Calculated properties

YPSe4 (P-1), sheet, 2 layers | r2SCAN+D3(BJ)-ATM | mean electron effective mass 0.79 electron masses